crystal; system; functional; remark; result
Na2Si2O5 with an amorphous structure; one H2 molecule, at one cell's bottleneck, in a ring of 2 Na, 5 Si and 7 O atoms, centred 1.1 Å from the nearest atom of the undisturbed glass, closest contact H to O 2.15 Å, at the transition state; r2SCAN+rVV10; "a learned potential made the glass; bonds of the glass change; one of the path's saddles is unconfirmed, so the barrier may be too low"; "harmonic vibrational frequency of the guest's highest mode with the glass atoms frozen 4390 cm-1; guest harm. vib. freq. (2nd highest, glass fixed) 710 cm-1; 3rd highest guest harmonic frequency in the frozen-host approximation 540 cm-1; ω_harm of the guest (4th highest mode, fixed host) 490 cm-1; ω_harm of the guest (5th highest mode, fixed host) 250 cm-1"
BSG (Si30B8O72, B:Si = 4:15); one H2O molecule, at rest in the lowest-energy site of one cell, centered 2.08 Å from the nearest atom of the pristine glass, shortest contact O–B 1.71 Å; r2SCAN+rVV10; the glass is a bond-switching model; "harmonic vibrational frequency of the guest's highest mode with the glass atoms frozen 3640 cm-1; guest harm. vib. freq. (2nd highest, glass fixed) 3530 cm-1; 3rd highest guest harmonic frequency in the frozen-host approximation 1590 cm-1; ω_harm of the guest (4th highest mode, fixed host) 890 cm-1; ω_harm of the guest (5th highest mode, fixed host) 770 cm-1; ω_harm of the guest (6th highest mode, fixed host) 460 cm-1"
Nb2O5 with an amorphous structure; one H2O molecule, at rest in the lowest-energy site of one cell, centered 2.34 Å from the nearest atom of the pristine glass, shortest contact H–O 1.72 Å; r2SCAN+rVV10; "a learned potential made the glass; for the intact gas, which may also react with the glass"; "harmonic vibrational frequency of the guest's highest mode with the glass atoms frozen 3620 cm-1; guest harm. vib. freq. (2nd highest, glass fixed) 3240 cm-1; 3rd highest guest harmonic frequency in the frozen-host approximation 1590 cm-1; ω_harm of the guest (4th highest mode, fixed host) 730 cm-1; ω_harm of the guest (5th highest mode, fixed host) 680 cm-1; ω_harm of the guest (6th highest mode, fixed host) 480 cm-1"
TiSi2O6 with an amorphous structure; one triplet O2 molecule, static, min.-energy site, 1 cell, d(center–nearest atom) = 2.97 Å in pristine glass, min. contact d(O···O) = 2.94 Å; r2SCAN+rVV10; "a learned potential made the glass; the search can miss sites where the gas takes an electron or reacts"; "harmonic vibrational frequency of the guest's highest mode with the glass atoms frozen 1630 cm-1; guest harm. vib. freq. (2nd highest, glass fixed) 130 cm-1; 3rd highest guest harmonic frequency in the frozen-host approximation 80 cm-1; ω_harm of the guest (4th highest mode, fixed host) 70 cm-1; ω_harm of the guest (5th highest mode, fixed host) 60 cm-1; ω_harm of the guest (6th highest mode, fixed host) 40 cm-1"
La2Si2O7 with an amorphous structure; one triplet O2 molecule, static, min.-energy site, 1 cell, d(center–nearest atom) = 2.35 Å in pristine glass, min. contact d(O···O) = 2.45 Å; r2SCAN+rVV10; "a learned potential made the glass; the search can miss sites where the gas takes an electron or reacts"; "harmonic vibrational frequency of the guest's highest mode with the glass atoms frozen 1600 cm-1; guest harm. vib. freq. (2nd highest, glass fixed) 270 cm-1; 3rd highest guest harmonic frequency in the frozen-host approximation 210 cm-1; ω_harm of the guest (4th highest mode, fixed host) 190 cm-1; ω_harm of the guest (5th highest mode, fixed host) 160 cm-1; ω_harm of the guest (6th highest mode, fixed host) 130 cm-1"
GeSe2 with an amorphous structure; one He atom, at rest in the lowest-energy site of one cell, centered 3.35 Å from the nearest atom of the pristine glass, shortest contact He–Se 3.37 Å; r2SCAN+rVV10; a learned potential made the glass; "harmonic vibrational frequency of the guest's highest mode with the glass atoms frozen 130 cm-1; guest harm. vib. freq. (2nd highest, glass fixed) 90 cm-1; 3rd highest guest harmonic frequency in the frozen-host approximation 70 cm-1"
amorphous As2Se3; one CO molecule, at one cell's lowest site, centred 3.26 Å from the nearest atom of the undisturbed glass, closest contact O to Se 3.35 Å, at rest; r2SCAN+rVV10; a learned potential made the glass; "harmonic vibrational frequency of the guest's highest mode with the glass atoms frozen 2140 cm-1; guest harm. vib. freq. (2nd highest, glass fixed) 130 cm-1; 3rd highest guest harmonic frequency in the frozen-host approximation 110 cm-1; ω_harm of the guest (4th highest mode, fixed host) 80 cm-1; ω_harm of the guest (5th highest mode, fixed host) 70 cm-1; ω_harm of the guest (6th highest mode, fixed host) 40 cm-1"
amorphous GeS2; one CO2 molecule, at one cell's bottleneck, in a ring of 10 Ge and 10 S atoms, centred 2.76 Å from the nearest atom of the undisturbed glass, closest contact O to S 2.96 Å, at the transition state; r2SCAN+rVV10; a learned potential made the glass; "ω_harm of the guest (7th highest mode, fixed host) 110 cm-1; ω_harm of the guest (8th highest mode, fixed host) 60 cm-1"
SnO2 with an amorphous structure; one triplet O2 molecule, saddle point at a single cell's diffusion bottleneck, whose center is 1.37 Å from the closest atom of the guest-free glass, closest contact d(O–Sn) = 2.18 Å; r2SCAN+rVV10; "a learned potential made the glass; bonds of the glass change; the search can miss sites where the gas takes an electron or reacts; what the saddle joins is unconfirmed; the barrier is only a lower bound for its path; the gas is partly an ion, which semilocal DFT favours; some of the gas's spin passes to the glass; a lower path may be missing"; "harmonic vibrational frequency of the guest's highest mode with the glass atoms frozen 1110 cm-1; guest harm. vib. freq. (2nd highest, glass fixed) 450 cm-1; 3rd highest guest harmonic frequency in the frozen-host approximation 330 cm-1; ω_harm of the guest (4th highest mode, fixed host) 320 cm-1; ω_harm of the guest (5th highest mode, fixed host) 250 cm-1"
Hf2Si2O5N2 with an amorphous structure; one H2O molecule, saddle point at a single cell's diffusion bottleneck, whose center is 1.18 Å from the closest atom of the guest-free glass, closest contact d(H–O) = 1.79 Å; r2SCAN+rVV10; "a learned potential made the glass; bonds of the glass change; for the intact gas, which may also react with the glass; the gas reacts beyond the saddle"; "ω_harm of the guest (7th highest mode, fixed host) 490 cm-1; ω_harm of the guest (8th highest mode, fixed host) 410 cm-1"
Y2Si2O7 with an amorphous structure; one H2O molecule, at rest in the lowest-energy site of one cell, centered 2.19 Å from the nearest atom of the pristine glass, shortest contact H–O 1.23 Å; r2SCAN+rVV10; "a learned potential made the glass; for the intact gas, which may also react with the glass"; "harmonic vibrational frequency of the guest's highest mode with the glass atoms frozen 3720 cm-1; guest harm. vib. freq. (2nd highest, glass fixed) 1450 cm-1; 3rd highest guest harmonic frequency in the frozen-host approximation 1260 cm-1; ω_harm of the guest (4th highest mode, fixed host) 1190 cm-1; ω_harm of the guest (5th highest mode, fixed host) 940 cm-1; ω_harm of the guest (6th highest mode, fixed host) 760 cm-1"
ZrSiO4 with an amorphous structure; one Kr atom, at one cell's bottleneck, in a ring of 3 Zr, 2 Si and 5 O atoms, centred 2.14 Å from the nearest atom of the undisturbed glass, closest contact Kr to O 2.56 Å, at the transition state; r2SCAN+rVV10; "a learned potential made the glass; bonds of the glass change"; "harmonic vibrational frequency of the guest's highest mode with the glass atoms frozen 210 cm-1; guest harm. vib. freq. (2nd highest, glass fixed) 150 cm-1"
bond-switching model of amorphous SiO2 at normal density; one Cl2 molecule, at one cell's bottleneck, in a ring of 8 Si and 8 O atoms, centred 2.34 Å from the nearest atom of the undisturbed glass, closest contact Cl to O 2.75 Å, at the transition state; r2SCAN+rVV10; the glass is a bond-switching model; "harmonic vibrational frequency of the guest's highest mode with the glass atoms frozen 560 cm-1; guest harm. vib. freq. (2nd highest, glass fixed) 220 cm-1; 3rd highest guest harmonic frequency in the frozen-host approximation 170 cm-1; ω_harm of the guest (4th highest mode, fixed host) 140 cm-1; ω_harm of the guest (5th highest mode, fixed host) 70 cm-1"